Formula; Space group; System; Functional; Remark; Result; measured
HfZr2TiO8; C222; +1.6% uniaxial strain along [001]; PBEsol; -; calculated band gap E_g 2.98 eV; -
HfSSe; -; sheet, +0.5% biaxial strain in its plane; LDA; -; softest optical mode frequency at q = 0 (negative if unstable) 108.3 1/cm; -
orthorhombic FeSe2; -; -; PET-MAD-S 1.6 (machine-learned potential); -; "polycrystalline shear modulus in the Voigt-Reuss-Hill approximation 90.79 GPa; E_VRH 216.3 GPa; Poisson's ratio (Voigt–Reuss–Hill average) 0.191; longitudinal sound speed in the polycrystalline material 5.765 km s⁻¹; transverse elastic wave velocity in the polycrystal 3.562 km s⁻¹; θ_D from the mean sound velocity 459.1 K"; Debye temperature 366 K (calorimetric)
ZrN; P63/mmc; -; PBE; without LO-TO splitting; maximum zone-center phonon frequency (no LO-TO splitting) 634 1/cm; -
In2AsSb; P-4m2; -; PET-OMAD-S (machine-learned potential); -; V/N 31.4 A^3/atom; -
Cr4MnIn; P63mc, hexagonal; -; PBE; -; maximum local spin moment 2.510 μB; -
hexagonal Ge2Sb2Te5; P-3m1; -; r2SCAN+rVV10; -; "density 6.308 g/cm3; mean nearest-neighbour distance 2.979 angstrom; unit-cell edge length a 4.248 angstrom; length of lattice vector c 17.29 angstrom; average distance from the Sb site to its 6 nearest neighbors 3.085 angstrom"; density 6.35 g/cm³ (trigonal, single crystal, X-ray density), a = 4.22, c = 17.17 Å (HCP)
NbW3S8; Pmm2, orthorhombic; at 8 GPa; GFN1-xTB (tight binding); -; DOS within ~0.4 eV of E_F 0.296 states/eV per atom; -
Ag9InGaBi; P3m1, trigonal; -; PET-OMAD-S (machine-learned potential); -; elastic stiffness coefficient c44 13.03 GPa; -
In2GaAlO6; R3, rhombohedral; at 7.5 GPa; PBE; -; "unit-cell edge length a 5.205 angstrom; length of lattice vector c 13.49 angstrom; density 6.649 g/cm3; mean nearest-neighbour distance 1.952 angstrom; shortest bond length from Ga to its first coordination sphere 1.944 angstrom; distance from Ga to its farthest first-shell neighbor 2.082 angstrom"; -
HfNb3S8; P-3m1, trigonal; -; PBE+D3(BJ); -; V/N 18.9 A^3/atom; -
Bi2Ti2O7; Fd-3m, cubic; -; r2SCAN; -; V/N 12.5 A^3/atom; -
Ba3W2O9; R-3c, rhombohedral; -; LDA; -; average electron effective mass 2.54 m0; -
NiSc; Pm-3m, cubic; -; rSCAN; -; "DOS within ~0.2 eV of E_F 0.620 states/eV per atom; Fermi-surface average of v_F 6.483 10⁵ m/s"; -
Ru8CuAl7; I4/mmm; +1.5% biaxial strain in the (001) plane, other dimensions held; r2SCAN; -; "DOS within ~0.4 eV of E_F 0.829 states/eV per atom; mean in-plane stress (negative in compression) 7.028 GPa"; -
Cu2BrI; R3m, rhombohedral; -; GFN1-xTB (tight binding); -; bulk modulus B_0 51 GPa; -
La2CrAlO6; R-3, rhombohedral; -; PBEsol; -; "maximum local spin moment 2.583 μB; harmonic average of the effective mass of holes over crystal directions 2.681 m0"; -
lonsdaleite Ge; -; +2.4% (0001) biaxial strain, out-of-plane dimension fixed; PBEsol; -; "elastic strain energy 13.19 meV per atom; mean in-plane stress (negative in compression) 3.717 GPa"; -
MgMnSe2; P-4m2; at 1 GPa; PBE; -; V/N 25.2 A^3/atom; -
hcp Hf; -; (10-10) in-plane biaxial strain of +1.5%; r2SCAN; -; "DOS within ~0.2 eV of E_F 0.682 states/eV per atom; Fermi-surface average of v_F 4.471 10⁵ m/s; elastic strain energy 6.281 meV per atom; mean in-plane stress (negative in compression) 2.992 GPa"; -
MgAuP; Pnma, orthorhombic; -; r2SCAN; -; DOS within ~0.4 eV of E_F 0.133 states/eV per atom; -
PdAu; R-3m, rhombohedral; (0001) in-plane biaxial strain of +1%; EAM (force field); -; V/N 16.0 A^3/atom; -
WS2; -; isolated sheet, under an in-plane biaxial strain of +2%; PBE; -; "elastic strain energy 12.11 meV per atom; mean in-plane 2D stress (positive = tensile) 3.268 N/m"; -
Hf3ZrCN3; Pm, monoclinic; -; PET-OMAD-S (machine-learned potential); -; bulk modulus B_0 227 GPa; -